Computed values

Within r²SCAN with HSE06 band edges, H in an interstitial position (H_i) in NaRhZrO4 (Imma, No. 74) is found to have an unpaired electron count at charge +1 of 0.00, an unpaired electron count at charge 0 of 1 and an unpaired electron count at charge -1 of 0.00. Within r²SCAN with HSE06 band edges, an O interstitial (O_i) in rhombohedral perovskite BiAlO3 (remark: further charges may be stable) is found to have a zero-phonon energy for hole capture at a centre of charge -2 of 2.33 eV, a structural relaxation energy after a defect of charge -2 captures a hole of 1.37 eV, a mean phonon energy ħω for hole capture at q = -2 of 34 meV, a S (Huang–Rhys, lower bound) for h⁺ capture at q = -2 of 40.2, a classical energy barrier for hole capture by multiphonon emission at charge -2 of 0.17 eV and an emission maximum assuming radiative hole capture by a center of charge -2 of 0.97 eV. The (10-10) face of BaNb4O11 (P6322, No. 182) (a half-occupied layer of Nb2O2 termination above 2 O and 2 O) was studied in r2SCAN, where its Nb surface-atom displacement along the outward normal, referenced to the slab center equals -0.36 Å and its O surface-atom displacement along the outward normal, referenced to the slab center equals 0.95 Å. Within r²SCAN with HSE06 band edges, Cr in an interstitial position (Cr_i) in B-tantalum pentoxide (C2/c, No. 15) (remark: further charges may be stable) is found to have an unpaired electron count at charge +6 of 0.00, an unpaired electron count at charge +5 of 1, an unpaired electron count at charge +4 of 2, an unpaired electron count at charge +3 of 3, an unpaired electron count at charge +2 of 2 and an unpaired electron count at charge +1 of 1. Within r²SCAN+U, a random alloy of Ni0.375Mg0.625TiO3 (R-3) is found to have an avg. NN spacing (Ni–O) of 2.09 Å and an avg. NN spacing (Mg–O) of 2.10 Å. Within r²SCAN+rVV10 with HSE06 band edges, a Li dopant on a Mg site (Li_Mg) in MgCd2ZnTe4 (I-4, No. 82) (in the growth that favours it most) is found to have a formation energy for E_F in the middle of the band gap of 0.12 eV. A C dopant on a P site (C_P) in Ba3Sn2P4 (P21/c, No. 14) (site 4e at 0.47 0.07 0.28, in the growth that favours it most) was studied in r²SCAN+rVV10 with HSE06 band edges, where its formation energy for E_F in the middle of the band gap equals 2.92 eV. Within r²SCAN+U, the (011) face of nickel chromate (NiCrO4) (Cmcm, No. 63) (4 O termination above Cr) is found to have a magnetization integrated within the sphere around each topmost Ni atom of 1.63 μB.